First-principles data

Formula & System & Method & Remark & Result \\
\hline
gaseous Zr(nPr)4 & - & PBE0-D3(BJ) & - & Zr-C distance (centre to ligand) 2.227 Å; intrinsic atomic orbital charge on the central Zr 1.44 e; Bader charge on the central Zr 2.18 e \\
gaseous ZrMe(OMe) & name: methoxo(methyl)zirconium & ωB97X-D3(BJ) & a ground state's spin is unsure & Zr-C distance (center to ligand) 2.237 Å; Zr-O distance 1.915 Å; C-Zr-O angle 126 degrees \\
gaseous ZrMe2⁺ & doublet, cation of: dimethylzirconium & ωB97X-D3(BJ) & - & Zr-C distance (center to ligand) 2.133 Å; C-Zr-C angle 102 degrees \\